| crystal | symmetry | system | method | remark | result |
|---|---|---|---|---|---|
| reactant complex of the gas-phase ligand exchange Rh(EtCp)(CO)2 + Al(CH3)3 → Rh(CH3)(CO)2 + Al(EtCp)(CH3)2 | - | singlet spin state | ωB97X-D3(BJ) | - | entropy change from the isolated reactants at 298 K and 1 bar -196.6 J/(mol K); length of the additional Rh-Al bond between the two reactants 2.73 Å; Rh-Al MBO (additional reactant–reactant bond) 0.15; Hirshfeld charge of the first reactant fragment 0.36 e |
| D1a WNi4 | - | J ⟂ [11-1] within the (101) surface plane, single crystal, Fuchs-Sondheimer-type diffuse surfaces with p = 0 | r2SCAN + a Boltzmann size-effect model | not checked against measurements; its bulk resistivity comes from a calculation that missed its lab check | electrical resistivity at T = 295 K for a square cross-section interconnect line with 5 nm width 60.3 uOhm cm; electrical resistivity at T = 295 K for a square cross-section interconnect line with 10 nm width 45.4 uOhm cm; electrical resistivity at T = 295 K for a square cross-section interconnect line with 20 nm width 37.9 uOhm cm |
| bare (001) surface of monoclinic HfO2 | - | surface Hf atom (bonded to 6 O, and to F of the adsorbate; 1.1 Å below the adsorbate-free surface's top heavy atom) beside reacted MoF6 (split into F4Mo (on Hf and O) and 2 × F (on Hf)), 0.95 nm⁻² coverage | PBEsol ΔSCF on r2SCAN+rVV10 geometries | its lab check passed, but had no case like this; the surface is metastable, as it has a lower form; its calibration, in a metal, may not carry over; other products may be lower; less sure for a transition metal in a compound | Hf 4f7/2 BE (vs. E_vac of the adsorbate-free surface, one-point calibration to experiment) 21.75 eV |
| an extra Mo atom in amorphous TiO2 | - | charge +6, mean over cells | r²SCAN | not checked against measurements; a learned potential made the glass; a saddle is unconfirmed; a lower path may be missing | overall barrier to travel 10 Å from the most stable position 4.22 eV |
| m-ZrO2 | - | nickel atom occupying a zirconium lattice site, charge 0, spin 1, about C1 symmetry, nucleus: Ni with 6 O at 1.86 to 2.18 Å, part of the defect and with the most spin | PBEsol on HSE06 geometries | transition-metal guests' couplings missed their lab check; a lower, rearranged state exists; not a gapped ground state in this method; much of the isotropic part may be the PAW potential's error; the orbital term is left out, and may be large | A_iso(⁶¹Ni) 25.9 MHz |
| heavily doped GaP (F-43m) with 3.12% substitution of Ga by Ge ([Ge] = 7.7×10²⁰ cm⁻³) | - | regularly spaced neutral dopants, constrained to the pristine r2SCAN cell, no SO coupling | LAK on r2SCAN geometries | not checked against measurements; its carriers are neither clearly free nor bound | conduction valley offset ΔE_L from the band edge (undoped host) 0.230 eV; conduction band energy at the Γ point with respect to the CBM in the pristine host 0.665 eV |
| dissociation of adsorbed N2H4 into adsorbed NH2NH and H on (CH3)3CN-precovered Mo(321) (3.0 (CH3)3CN per nm²) | - | 1.67 nm² of surface per periodic cell | harmonic transition-state theory on rev-vdW-DF2 | this method missed its lab check on clean surfaces' barriers; the layer has a lower arrangement that the search missed; the search may have missed a lower arrangement of the layer | log₁₀ of the forward rate constant k_f (s⁻¹) at 200 °C 9.5; log₁₀ of the forward rate constant k_f (s⁻¹) at 300 °C 10.2; log₁₀ of the forward rate constant k_f (s⁻¹) at 400 °C 10.7 |
| HfSiO4 | I41/amd | Al on Si's site next to Al on Si's site, charge -1, spin 1/2, about Cs symmetry, nucleus: O with 1 Al at 1.73 Å and 2 Hf at 2.04 to 2.18 Å, 2.75 Å from the atom with the most spin, mean of 2 alike | HSE | this charge is never the stable one | principal component of A(¹⁷O) with the smallest absolute value 1.98 MHz; intermediate-magnitude principal value of the ¹⁷O hyperfine tensor 2.27 MHz; ¹⁷O A-tensor eigenvalue of largest magnitude -19.3 MHz; core-polarization contribution to the ¹⁷O isotropic hyperfine coupling constant 5.81 MHz |